First-principles data

## the gas-phase ion-pair formation e⁻ + MoCl4(OMe) → MoCl4⁻ + OCH3⁺ (rearranged) + e⁻
B2GP-PLYP-D3(BJ)//ωB97X-D3(BJ) results
remark: not checked against measurements
reaction threshold energy from thermochemistry at 0 K: 6.99 eV

## surface-fluorinated β-Ga2O3(010), 11.6 F nm⁻², ligand transfer F* + SiCl4 → Cl* + SiFCl3, which hands Cl to a top Ga atom (originally bonded to 3 F and 2 O; already with 1 Cl in place of as many F), 1.37 nm² cell
HSE06-D3(BJ)//r2SCAN+rVV10 results
remark: not checked against measurements; the surface is metastable, as it has a lower form
ΔE_ads before reaction (negative if bound): -0.64 eV
E_rxn, isolated reactants to isolated products: -0.60 eV
reaction energy from the separated reactants to the adsorbed products, before desorption: -1.20 eV
product desorption energy: 0.59 eV

## the reaction Ir(cod)(Cp)* + O* → Ir(cyclo[CCHCHCHCH])(cod)* + OH* on Ir(111), cod: 1,5-cyclooctadiene
optB88-vdW//rev-vdW-DF2 results
remark: the same calculation in rev-vdW-DF2 missed its lab check; a lower path, on which other bonds change too, may exist; only an estimate, as no saddle converged
activation energy Ea (reference: reactants adsorbed separately): 0.70 eV

## dissociation of adsorbed CH2CCH into adsorbed CHCCH and H on Mo(110)
r2SCAN+rVV10//rev-vdW-DF2 results
remark: the same calculation in rev-vdW-DF2 missed its lab check
reaction barrier measured from the adsorbed reactant: 0.66 eV

## glassy InGaZnO4, O atom (bonded to 2 In and 1 Ga; 3.10 Å from the defect) at an O vacancy holding two H (charge +2; as one H on metal and a hydroxyl; the missing O was bonded to 3 In and 1 Zn; nearest metals In at 1.8 Å, Zn at 2.0 Å, In at 2.4 Å, In at 2.6 Å and Ga at 3.5 Å)
LAK on r2SCAN geometries results
remark: such values missed their lab check; a learned potential made the glass; includes a lasting rearrangement of the glass
¹⁷O quadrupolar coupling constant C_Q: 5.37 MHz

## m-HfO2, Re on the Hf site, net spin 0 μB at charge -3 and 1 μB at charge -4, in a metastable form at charge -3
r²SCAN results
remark: one charge is never the lowest (negative U); a lower electronic state was found
ΔQ in the one-dimensional configuration coordinate diagram (-3/-4): 2.51 amu^½ Å
maximum atomic displacement between charge states -3 and -4: 0.17 angstrom

## fluorine-covered α-cristobalite SiO2(101) at 4.9 F atoms/nm², etch step (*O)3SiF + H2O(g) → (*O)2SiF(OH) + *OH (H2O breaking the Si-O back bond), 1.63 nm² cell
RPBE//r2SCAN+rVV10 results
remark: r2SCAN+rVV10 missed its lab check on barriers
activation barrier relative to the adsorbed reactants: 1.42 eV
transition state energy ETS referenced to the free reactants: 1.47 eV
reverse barrier height: 0.51 eV
overall Ea (max. rise from any state to a later state): 1.47 eV

## SF6 adsorption on AlN(0001) covered by NH2 on 0.75 and NH3 on 0.25 of the top Al atoms, coverage 1.00 per nm², intact
r2SCAN+rVV10 results
remark: the slab has an unscreened polarization field
net atoms-in-molecules (Bader) charge on the adsorbate: -0.02 e
ΔE_vac on adsorption: -0.03 eV

## amorphous indium-zinc oxide (1:2 In:Zn), O atom (neighbours Zn at 2.03 Å (which has 5 O), In at 2.09 Å (3 O), In at 2.11 Å (5 O), Zn at 2.14 Å (4 O); 2.93 Å from the defect) at an O vacancy (charge 0; the missing O was bonded to 3 In and 1 Zn; nearest metals In at 1.2 Å, Zn at 2.1 Å, In at 2.3 Å, In at 3.1 Å and In at 3.2 Å)
LAK ΔSCF on r2SCAN geometries results
remark: not checked against measurements; a learned potential made the glass; the structure isn't a minimum in HSE06
ΔEB(O 1s) with respect to the pristine-film O average: -0.39 eV

## elementary step CHCHCHCHC* + * → CHCCHCHC* + H* on θ-CuAl2(001) with Al termination
r2SCAN+rVV10//rev-vdW-DF2 results
remark: the same calculation in rev-vdW-DF2 missed its lab check
reaction barrier measured from the adsorbed reactant: 0.54 eV

## reaction CH3C(C)C(CH3)CO* + O* → CH2C(C)C(CH3)CO* + OH* on the Ru(10-15) surface
r2SCAN+rVV10//rev-vdW-DF2 results
remark: the same calculation in rev-vdW-DF2 missed its lab check
activation energy Ea (reference: reactants adsorbed separately): 1.26 eV

## Al2La intermetallic (space group Fd-3m), complex of one Al atom on an La site and one La vacancy
r²SCAN results
remark: not checked against measurements
activation volume for migration: 3.5 Å³
Vineyard attempt frequency: 7.7 THz
imaginary mode frequency at the transition state (absolute value): 1.9 THz